Pt3MoS8 (C2/m), fixed MoPt3Se8 cell by r2SCAN+rVV10 -> calculated band gap 0.00 eV
PdNbTaSe6 (Cm), fixed TaNbPdS6 cell by rVV10 -> calculated band gap 0.00 eV
Al3ZnAsTe4 (P1) by DFT-HSE06 -> calculated band gap 2.40 eV
Fe5Si (P-62m), biaxial ε_∥ = +1%, (0001) plane by DFT-PBEsol -> calculated band gap 0.00 eV
Rh8V (I4/mmm) by DFT-r2SCAN -> calculated band gap 0.00 eV
GeTeF6 (R-3), under 10 GPa by DFT (LDA) -> calculated band gap 1.88 eV
Hg2Cd2STe3 (P3m1), biaxially strained by +1% in the (0001) plane, cell otherwise fixed by r2SCAN+D4+SOC -> calculated band gap 0.00 eV
Ti2Sr2Sb2OF2 (I4/mmm), biaxial ε_∥ = +1%, (001) plane by DFT-r2SCAN -> calculated band gap 0.00 eV
alpha-Bi2SeO5 (Aem2) by MVS -> calculated band gap 3.54 eV
burnt lime, biaxially strained by -3.6% in the (110) plane, cell otherwise fixed by DFT-PBEsol -> calculated band gap 3.38 eV; vs measured: unstrained CaO (Fm-3m): band gap = 7.0 eV
auric chloride (P2_1/c), under 2 GPa by B1WC -> calculated band gap 2.23 eV
Ba2CuO2ClBr (I4mm), on the lattice of Sr2CuO2ClBr by AM05 -> calculated band gap 0.00 eV
In2Sc2SbTe3 (Imm2) by DFT-HSE06 -> calculated band gap 0.00 eV
WZrCaO6 (P312) by DFT-HSE06 -> calculated band gap 5.01 eV
MnCo2Zn3 (Cmmm), +1% biaxial strain in the (001) plane by DFT-r2SCAN -> calculated band gap 0.00 eV
Zr3HfSe12 (Cm), uniaxial strain ∥ [010]: +3%, transverse dimensions constant by r2SCANh -> calculated band gap 1.43 eV
MgMoNbC (P-3m1), fixed NbMoInC cell by DFT-HSE06 -> calculated band gap 0.00 eV
AlZn2Au8 (C2/m), biaxial ε_∥ = -2%, (100) plane by DFT-PBEsol -> calculated band gap 0.00 eV
Ni3FeMn2 (P4/mmm) by DFT (LDA) -> calculated band gap 0.00 eV
Ta2HfSiC4 (P3m1), fixed HfTi2SiC4 cell by MN12-SX -> calculated band gap 0.00 eV
Ga2ZnMg6 (P-62m) by DFT-HSE06 -> calculated band gap 0.00 eV
PbHf2In4O12 (P1) by DFT-HSE06 -> calculated band gap 2.90 eV
Zr2TiC2 (Immm) by PBEsol+DMFT -> calculated band gap 0.00 eV
AsOF (Cc) by HSE06+D3 -> calculated band gap 5.54 eV